a parallel bilayer of GaSe-type AlSe on GaSe in AbbA AbbA stacking, sites lettered from the bottom, anions in capitals, strained to a common lattice; LDA (remark: not checked against measurements); stacking energy relative to AbbA BccB: 53.15 meV per unit cell; perpendicular distance between facing atomic planes of neighbouring layers: 3.834 Å; electrostatic potential offset between vacuum plateaus (top minus bottom): 15.8 mV